{"formula": "amorphous SiO2 (4.1 OH/nm²)", "case": "etch step (*O)SiF3 + HF(g) → *OH + SiF4(g) (HF breaking the last Si-O back bond, with a neighbouring group of the surface as the proton's relay; once the site has reacted with 2 HF), four-coordinate silicon site, initial bond distances 1.56, 1.57 and 1.57 Å to fluorine and 1.60 Å to oxygen, 1.45 nm² cell", "xc": "ωB97M-V//r2SCAN+rVV10", "remark": "r2SCAN+rVV10 missed its lab check on barriers; a lower path may exist; one patch of a glass that a learned potential made; one site of one small amorphous model; the surface is metastable, as it has a lower form", "activation energy from the adsorbed state [eV]": 0.91, "transition-state energy relative to the separated reactants [eV]": 0.33, "E_a,rev (from the adsorbed products) [eV]": 0.79}
{"formula": "β-Si3N4(0001) terminated with 6.0 NH2 and 6.0 NH groups per nm²", "case": "reaction Hf-N-H* + SiH2I2 → Hf-N-SiH2I* + HI (next cycle's ligand exchange; following N-H* + HfCl4 → N-HfCl3* + HCl and then N-HfCl3* + NH3 → N-HfCl2(NH2)* + HCl and then N-HfCl2(NH2)* + NH3 → N-HfCl(NH2)2* + HCl and then N-HfCl(NH2)2* + NH3 → N-Hf(NH2)3* + HCl; the grafted Hf is bonded to one N and two NH2 of the surface), 1.50 nm² slab cell", "xc": "RPBE//r2SCAN+rVV10", "remark": "r2SCAN+rVV10 missed its lab check on barriers; a higher saddle may lie on the way", "activation energy from the adsorbed state [eV]": 1.15, "transition-state energy relative to the separated reactants [eV]": 0.47, "activation energy of the reverse reaction starting from the adsorbed products [eV]": 1.66, "E_a,overall incl. desorption (largest energy increase from any state to a later one) [eV]": 1.35}
{"formula": "hydrogen-passivated Si0.5Ge0.5(100)-2×1 surface with a single H bonded to every dimer atom", "case": "etch step (*Ge)SiH3 → *GeH + SiH2(g) (SiH2 leaving; once the site has reacted with 2 H2), reactant geometry at the Si center: r(Si-H) = 1.48, 1.48, 1.49 Å, r(Si-Ge) = 2.39 Å, the 1.48 and 2.39 Å bonds both dissociate, in-plane cell area 1.22 nm²", "xc": "HSE06-D3(BJ)//r2SCAN+rVV10 with a CCSD(T) cluster correction", "remark": "r2SCAN+rVV10 missed its lab check on barriers; a lower path may exist; may include the relief of strain in an etched pit; no saddle was found; one random arrangement of the alloy", "kinetic barrier [eV]": 2.80}
{"formula": "Si(001)-(2×1) with SB steps lacking rebonded edge atoms and H passivation away from the reaction site", "case": "reaction Si2H6(g) → Si2H5* + H* (dissociative adsorption) at two neighbouring atoms of a step's edge (bare Si and bare Si), 4.73 nm² slab cell", "xc": "HSE06-D3(BJ)//r2SCAN+rVV10", "remark": "r2SCAN+rVV10 missed its lab check on barriers; a spin crossing wasn't calculated; its electronic state is in doubt", "activation energy from the adsorbed state [eV]": 0.18, "transition-state energy relative to the separated reactants [eV]": -0.43, "backward reaction barrier [eV]": 2.27, "overall energy barrier (largest rise from any state to a later one) [eV]": 0.18}
{"formula": "OH-terminated amorphous Al2O3 (7.2 OH nm⁻²)", "case": "reaction O-H* + Ru(EtCp)2 → O-Ru(EtCp)* + EtCpH (Ru(EtCp)2 = bis(ethylcyclopentadienyl)ruthenium) at a full inhibitor layer of acetic acid (bound by AcOH + OH* → C2H3O2* + H2O; 5.4 per nm²), lateral cell area: 1.11 nm²", "xc": "rev-vdW-DF2//r2SCAN+rVV10", "remark": "not checked against measurements; crowded by its periodic images; from a constrained structure, not a true saddle; one patch of a glass that a learned potential made; the reference layer relaxed to a lower form; the slab has a lower form", "activation barrier from the adsorbed state [eV]": 6.20}
{"formula": "bare W(110) surface", "case": "reaction Mo(C6H6)2 → C12H11Mo* + H* (by C-H scission) at a full inhibitor layer of bis(dimethylamino)dimethylsilane (bound by SiMe2(NMe2)2 → SiC4H12N* + C2H6N*; 1.3 per nm²), less one molecule per cell,, lateral cell area: 1.48 nm²", "xc": "optB88-vdW//r2SCAN+rVV10", "remark": "not checked against measurements", "activation barrier from the adsorbed state [eV]": 0.34}